| Compound | Symmetry | Case | Functional | Remark | Result |
|---|---|---|---|---|---|
| chromium(II) bromide | No. 12 | at p = 3 GPa | HSE06 | not the ground state | magnetic moment 1.33 μB/atom |
| TaVN2 | No. 156 | at p = 4.5 GPa | PBE | - | volume 11.7 Å³/atom |